Simulation summary

HfPtS$_2$Se$_2$, nanosheet, ε$_{biax}$ = +3.2% in plane
functional: DFT (r2SCAN)
conduction-band effective mass: 0.37 m₀